VTa2N3 in R32 | PET-MAD-S 1.6 (machine-learned potential) | B0 341 GPa
La2PtZnN in P4/mmm | hybrid DFT (HSE06) | elastic stiffness constant C33 167.9 GPa | elastic stiffness constant C44 45.18 GPa | Poisson's ratio (Voigt–Reuss–Hill average) 0.288 | vL (polycrystal) 4.257 km s⁻¹ | polycrystalline transverse sound velocity 2.324 km s⁻¹ | θD^el 281.0 K
Zr2Ni2Si in Immm | DFT (LDA) (remark: doubtful: it includes the strain energy of another functional's geometry) | E_form -0.69 eV atom⁻¹
BaCaSnSb2 in Cmc2_1 | DFT (r2SCAN) | softest optical mode frequency at q = 0 (negative if unstable) 35.96 1/cm
chalcopyrite magnesium silicon arsenide, -1% biaxial strain in the (110) plane | DFT (r2SCAN) | lattice strain Δd/d0 of the (110) planes 0.854 %
ordered AlSi0.25Ge0.75P in Cm, +1% biaxial strain in the (001) plane | DFT (r2SCAN) | unit cell dimension a 19.63 Å | lattice constant b 3.941 Å | c-axis lattice parameter 6.717 Å | mass density 3.075 g cm⁻³ | average distance from each atom to its closest neighbor 2.388 Å | shortest Al–X distance (X in the first shell) 2.382 Å
ordered GeS0.25Se0.25Te0.5 in R3m, -1.5% biaxial strain in the (0001) plane | DFT-PBEsol | mean atomic volume 23.0 Å^3/atom
ordered SrMgAuSi1.5Ge0.5 in C2 | AM05 (remark: doubtful: it includes the strain energy of another functional's geometry) | formation energy referenced to the I-4m2 phases of SrMgAuSi2 and SrMgAuGe2 -0.488 meV/atom